When the GeC3 (100) surface (#44) (5.7 Å film) is calculated with DFT-PBEsol, the E_vac − EF is 5.1 eV.
We ran DFT-PBEsol on the (100) surface of ZrOSe (P4/nmm) (9.1 Å film) and found that its electron affinity (EA) is 4.2 eV.
We ran optB88-vdW on an ultrathin sheet of TiSnSe4 (#10) (2 layers) (remark: doubtful: the cells may differ in a second way, such as a distortion that only some of them made, so their differences needn't come from the stated change) and found that its cleaving energy is 0.4 J/m^2.
We ran vdW-DF-C09 on an ultrathin sheet of CdI2-type platinic oxide (1 layer) and found that its electron affinity (EA) is 5.5 eV.
When the VWN2 (100) surface (#44) (4.2 Å film) is calculated with DFT-r2SCAN (remark: doubtful: it includes the strain energy of another functional's geometry), the E_surf is 3.1 J/m^2.
When the (10-10) surface of In6SbAs2P3 (P31m) (13.0 Å film) is calculated with r²SCAN+D3(BJ), the ionisation energy is 5.1 eV.
When LiAuO (#139) is calculated with PET-OMat-S (machine-learned potential), the average volume per atom is 14 Å³/atom.
We ran PET-OMat-S (machine-learned potential) on the neutral V_O defect in monteponite (cadmium monoxide) (32-atom cell, Cd-rich) and found that its E_f is 0.8 eV.
When an ultrathin sheet of ordered Sn0.5Ge0.5S2 is calculated with LAK, the electron affinity (EA) is 4.4 eV.
When In substituting for Mg in CaMg2Bi2 (P-3m1) (1 in 12) is calculated with DFT-r2SCAN (remark: doubtful), the cell spin magnetic moment is 0.379 μB and the largest atomic spin magnetic moment is 0.054 μB.
We ran DFT-PBE on HfVO4 (#7) and found that its Debye temperature from elastic constants is 504.8 K.
When an ultrathin sheet of W2MoTe4Se2 is calculated with revTPSS, the E_form is -0.3 eV per atom.